Calculated properties

Compound; Symmetry; System; Theory; Remark; Result
TiNi2Si2; P4/nmm, #129; (100) surface, 3.6 Å thick film; PBEsol; -; density of states within about 0.2 eV of the Fermi level 0.879 states/eV per atom
Ag2CoAlF7 weberite; -; neutral vacancy on the silver sublattice (4-fold site), 44-atom host supercell; r2SCAN50; doubtful; calculated widest gap near the Fermi level 4.289 eV
InAl2As3; Pmn21, #31; (100) surface, 12.3 Å thick film; HLE17; -; calculated smallest direct gap 1.782 eV
WC-type niobium(III) nitride; -; substitutional tin on the niobium site, site fraction 1/18; LDA; doubtful: it includes the strain energy of another functional's geometry; substitution energy 5.13 eV
Sn3Si5C6Ge2; P1, #1; substitutional aluminum on the silicon site (site 5 of 5), site fraction 1/10; LDA; doubtful: it includes the strain energy of another functional's geometry; substitution energy -1.02 eV
InAl5P6; C222, #21; -; HSE06; -; "calculated widest gap near the Fermi level 2.326 eV; calculated gap between filled and empty levels 2.326 eV"
Rb2Te5; C2/m, #12; (001) surface, 15.3 Å thick film; r2SCAN+rVV10; -; calculated band gap 0.55 eV
Zr3Ir2PdAl3; P-62m, #189; -; TM; -; "reflectance at 589 nm 59.27 %; refractive index at 589 nm 3.775; extinction coefficient at 589 nm 3.778; refractive index at 193 nm 1.274; extinction coefficient at 193 nm 2.142"
InGa6P7; R3, #146; neutral vacancy on the gallium sublattice (site 2 of 2), vs. pure elements, 28 atoms/cell; LDA; doubtful: it includes the strain energy of another functional's geometry; formation energy 4.64 eV
Au4ZnGe; Fddd, #70; -; PET-OMat-S (machine-learned potential); doubtful: it relaxed to a cell whose proportions differ from the given one's by over 8%; "shear modulus (Hill average) 17.94 GPa; Young's modulus (Hill average) 50.02 GPa; Poisson's ratio (Hill average) 0.394; longitudinal speed of sound in a polycrystal 2.758 km/s; transverse speed of sound in a polycrystal 1.152 km/s; elastic Debye temperature 145.5 K"
VMo5; Cmmm; -; vdW-DF3-opt2; -; calculated band gap 0.00 eV
RbGaPH; P3m1, #156; substitutional cesium on the rubidium site, site fraction 1/9; PBEsol; -; substitution energy 0.05 eV